Calculated properties

| Crystal | Symmetry | Case | Functional | Result |
|---|---|---|---|---|
| Al2PtIrMg4 | P-6m2 | - | HSE06 | D(E) averaged from about 0.2 eV below to about 0.2 eV above EF 0.334 states/eV per atom |
| Hf2V3Rh | R-3m | -0.5% biaxial strain in the (0001) plane | PBEsol | D(E) averaged from about 0.2 eV below to about 0.2 eV above EF 0.720 states/eV per atom; strain energy per atom 0.583 meV per atom; average in-plane normal stress (+ tensile, − compressive) -1.161 GPa |
| Ga5Cu2Ti | I4/mmm | - | optB88-vdW | D(E) averaged from about 0.2 eV below to about 0.2 eV above EF 0.327 states/eV per atom |
| MnTa2 | I4/mmm | - | PBEsol | D(E) averaged from about 0.2 eV below to about 0.2 eV above EF 0.394 states/eV per atom; average Fermi velocity 6.196 10⁵ m/s; shear modulus (VRH average) 100.7 GPa; Young's modulus E in the Hill approximation 265.2 GPa; C11 421.8 GPa; C12 137.0 GPa |